First-principles data

According to r2SCAN, a P-for-O substitution (next to 6 Sr) in ordered Ba0.25Sr0.75O (#221) (substitution level 1/16) (remark: doubtful: differences from other cells or methods may come from unequal k-meshes, smearings or other settings) has a largest spin moment on one atom of 0.556 μB.